Calculated properties

## ScN (Fm-3m, no. 225), under uniaxial strain of -1% in the [111] direction
rSCAN results
calculated direct band gap: 1.121 eV
lab value: unstrained ScN (rock-salt, Fm-3m): smallest direct gap = 2.1 eV

## SiGe (P-6m2), +2% uniaxial strain along [11-20]
GGA-PBEsol results
remark: doubtful: the gap is so narrow that the bands may be crossed or inverted
calculated direct band gap: 0.237 eV